With r²SCAN, we obtain for Hf2Ti3Fe8Sb3 (Pm-3m) a magnetic moment per atom of 0.00 μ_B/atom.